Simulation summary

(001)-oriented polar orthorhombic Hf0.5Zr0.5O2 (space group Pca2_1) between short-circuited nitrogen-terminated TiN(111) electrodes, 8 cation planes thick, ordered alloy, rock-salt TiN strained to fit the film, abrupt single-domain model, polarization counted from cubic fluorite, with 1/2 O added for each outermost cation at its top interface, polarized away from the top interface, planes counted from the interface that the polarization points away from by r2SCAN+rVV10 (remark: not checked against measurements; an electrode reconstructed) → layer-resolved out-of-plane cation–anion polar shift (cation layer 7) 0.38 Å
wurtzite-structured Zn0.67Mg0.33O(0001) thin film with boron-terminated TiB2(0001) top and bottom electrodes shorted together, 8 cation planes thick, ordered alloy with zigzag chains of the rarer cation, AlB2-type TiB2 strained to fit the film, abrupt single-domain model, planes numbered from the interface P points away from by r2SCAN+rVV10 (remark: not checked against measurements; the electrode is strained by up to 7.3%; an electrode reconstructed) → layer-resolved out-of-plane cation–anion polar shift (cation layer 7) 0.66 Å, layer-resolved out-of-plane cation–anion polar shift (cation layer 8) 0.72 Å
short-circuited TiN(111)/wz-Al0.67Sc0.33N(0001)/TiN(111) heterostructure with each electrode terminated by its Ti plane, 8 cation planes thick, ordered alloy with zigzag chains of the rarer cation, rock-salt TiN strained to fit the film, abrupt single-domain model, with Ta in place of the metal of the electrode's first plane at its top interface, polarized toward the top interface, planes counted from the interface that the polarization points away from by r2SCAN+rVV10 (remark: not checked against measurements; the electrode is strained by up to 5.6%) → layer-resolved out-of-plane cation–anion polar shift (cation layer 7) 0.52 Å, layer-resolved out-of-plane cation–anion polar shift (cation layer 8) 0.57 Å
wurtzite-structured Al0.86B0.14N(0001) thin film with nitrogen-terminated MoN(0001) top and bottom electrodes shorted together, 8 cation planes thick, ordered alloy with zigzag chains of the rarer cation, NiAs-type MoN strained to fit the film, abrupt single-domain model, planes numbered from the interface P points away from by r2SCAN+rVV10 (remark: not checked against measurements; the electrode is strained by up to 6.4%; an electrode reconstructed) → layer-resolved out-of-plane cation–anion polar shift (cation layer 7) 0.53 Å, layer-resolved out-of-plane cation–anion polar shift (cation layer 8) 0.56 Å
shorted capacitor of tetragonal (P4mm) BaTiO3 (001) on SrO-ended SrRuO3(001) and under SrO-ended SrVO3(001), 17 cation planes thick, ending in TiO2, cubic perovskite SrRuO3 and cubic perovskite SrVO3 strained to fit the film, abrupt single-domain model, polarized away from the top interface, reached by spontaneous reversal from the opposite polarity, planes counted from the interface that the polarization points away from by r2SCAN+rVV10 (remark: not checked against measurements) → layer-resolved out-of-plane cation–anion polar shift (cation layer 7) 0.12 Å, layer-resolved out-of-plane cation–anion polar shift (cation layer 8) 0.11 Å, layer-resolved out-of-plane cation–anion polar shift (cation layer 9) 0.12 Å, layer-resolved out-of-plane cation–anion polar shift (cation layer 10) 0.11 Å, layer-resolved out-of-plane cation–anion polar shift (cation layer 11) 0.12 Å, layer-resolved out-of-plane cation–anion polar shift (cation layer 12) 0.11 Å
tetragonal P4mm PbTiO3 (001) grown on a SrO-terminated SrRuO3(001) bottom electrode and capped with an Ir(001) top electrode, in short circuit, 17-cation-plane film with TiO2 terminations, cubic-perovskite SrRuO3 and fcc Ir matched to the film in-plane lattice, sharp interfaces, single domain, P pointing toward the bottom interface, planes counted from the top by r2SCAN+rVV10 (remark: not checked against measurements) → layer-resolved out-of-plane cation–anion polar shift (cation layer 7) 0.29 Å, layer-resolved out-of-plane cation–anion polar shift (cation layer 8) 0.39 Å, layer-resolved out-of-plane cation–anion polar shift (cation layer 9) 0.29 Å, layer-resolved out-of-plane cation–anion polar shift (cation layer 10) 0.38 Å, layer-resolved out-of-plane cation–anion polar shift (cation layer 11) 0.29 Å, layer-resolved out-of-plane cation–anion polar shift (cation layer 12) 0.38 Å